Simulation summary

formula; theory; energy referenced to the starting point [eV]
HfO2: monoclinic HfO2 with 1 Al and 1 N added, and 1 Hf and 2 O removed, in charge state −2, structure 8bb4bd; PBEsol; -0.30
Si: the Si(001) surface with 1 C, 1 Ge and 1 H added, structure 8a86c4; r2SCAN meta-GGA; -4.44
SiO2: α-quartz with 1 Al, 1 C and 3 H added, and 2 Si removed, in charge state −1, structure b5dd07; PBEsol; -0.03
SiC: 4H-SiC with 1 O added, and 2 C and 1 Si removed, in charge state +2, structure ddb581; PBEsol; -2.82